DFT results

crystal & symmetry & system & experimental value & functional & remark & result \\
\hline
Y$_{2}$ZrCu$_{6}$ & P6/mmm, No. 191 & - & - & DFT (PBEsol) & without LO-TO splitting & highest zone-center phonon 256 cm⁻¹ \\
Al$_{2}$TaNbO$_{8}$ & Cm, No. 8 & (100)-plane biaxial strain: -3% & - & SevenNet-0+D3(BJ) (machine-learned potential) & - & volume 11.6 Å³ per atom \\
Ga$_{4}$SiC$_{4}$ & P6$_{3}$mc, No. 186 & - & - & LAK & doubtful: it includes the strain energy of another functional's geometry & formation energy 0.33 eV per atom \\
Pd$_{3}$Bi$_{2}$Se$_{2}$ & C2/m, No. 12 & ε_[001] = -0.75%, uniaxial & - & DFT (PBEsol) & - & volume 21.3 Å³ per atom \\
ZrV2C & Cmcm & - & - & DFT (PBEsol) & - & volume 12.5 Å³ per atom \\
Mg$_{3}$MnO$_{4}$ & Cmmm, No. 65 & - & - & r2SCAN+rVV10 & - & magnetic moment 0.00 μB per atom \\
HfTiTe$_{4}$ & P2/c, No. 13 & - & - & HSE12s & - & density of states within about 0.4 eV of the Fermi level 0.230 states/eV per atom \\
ScAgCu2F8 & I-4 & +3.6% biaxial strain in the (001) plane & - & SCAN+rVV10 & - & largest spin moment on one atom 0.798 μB \\
Hf$_{2}$ZrVN$_{4}$ & Pmmm, No. 47 & - & - & r2SCAN meta-GGA & - & longest distance from V to its first shell of neighbours 2.243 Å \\
YIrAgAl$_{5}$ & C2/m, No. 12 & ε_[010] = +2%, uniaxial & - & SevenNet-0 (machine-learned potential) & - & volume 18.4 Å³ per atom \\
Ti$_{3}$SnC & Pm-3m, No. 221 & - & - & r2SCAN meta-GGA & - & volume 15.1 Å³ per atom \\
Y$_{3}$InS$_{6}$ & Cmc2$_{1}$, No. 36 & at the lattice parameters of Bi$_{3}$InS$_{6}$ & - & r2SCAN meta-GGA & doubtful & hole mass (harmonic mean over directions) 0.836 m_e \\
WNi$_{7}$ & I4/mmm, No. 139 & at the lattice parameters of WPd$_{7}$ & - & vdW-DF-C09 & - & density of states within about 0.2 eV of the Fermi level 1.370 states/eV per atom; spin polarisation near the Fermi level -44.28 %; largest spin moment on one atom 0.668 μB \\
NiIrCu$_{6}$ & P4/mmm, No. 123 & - & - & vdW-DF-cx & - & volume 11.7 Å³ per atom \\
InGa$_{2}$Al$_{2}$P$_{5}$ & I-4m2, No. 119 & (001)-plane biaxial strain: -4.5% & - & DFT (PBEsol) & - & static dielectric constant 12.1 \\
YGe & P6$_{3}$/mmc, No. 194 & starting prototype: NiAs & YGe (Cmcm): band gap 0 eV (metallic, no gap) & DFT-LDA & - & calculated band gap 0.00 eV \\
Pd$_{2}$Al$_{3}$ & P6$_{3}$/mmc, No. 194 & - & - & rMS-RPBEl & - & formation energy -0.59 eV per atom \\
Mo$_{2}$GaC & R-3m, No. 166 & - & - & DFT (PBEsol) & - & density of states within about 0.2 eV of the Fermi level 0.978 states/eV per atom; mean Fermi velocity 3.584 10⁵ m/s \\
Hg$_{2}$Zn$_{2}$STe$_{3}$ & Pmmm, No. 47 & at the lattice parameters of Hg$_{2}$Sn$_{2}$STe$_{3}$ & - & DFT (PBEsol) & - & density of states within about 0.2 eV of the Fermi level 0.394 states/eV per atom \\
RuPd$_{5}$ & C2/m, No. 12 & ε_[100] = -0.8%, uniaxial & - & SOGGA & - & volume 14.1 Å³ per atom \\
Pt$_{2}$Ni$_{2}$GeSi & P4mm, No. 99 & - & - & DFT (PBEsol) & - & density of states within about 0.2 eV of the Fermi level 0.130 states/eV per atom; shear modulus (Hill average) 61.22 GPa; Young's modulus (Hill average) 168.1 GPa; elastic constant C11 278.7 GPa; elastic constant C12 192.4 GPa; elastic constant C13 171.1 GPa \\
LiLuTe2 & R-3m & - & - & PET-OMAD-S+D3(BJ) (machine-learned potential) & - & shear modulus (Hill average) 24.82 GPa; Young's modulus (Hill average) 62.48 GPa; elastic constant C11 68.99 GPa; elastic constant C12 21.19 GPa; elastic constant C13 32.55 GPa; elastic constant C33 82.93 GPa \\
D019 trititanium aluminide & - & - & a = 5.775, c = 4.638 Å (α2 (DO19)), density 4.2 g/cm³ & r2SCAN meta-GGA & - & lattice constant a 5.746 Å; lattice constant c 4.631 Å; density 4.278 g/cm³; mean distance to the nearest neighbour 2.809 Å; shortest distance from Al to its first shell of neighbours 2.825 Å; longest distance from Al to its first shell of neighbours 2.873 Å \\
Ag3VO4 & P-43m & - & - & HSE12s & - & calculated smallest direct gap 2.959 eV \\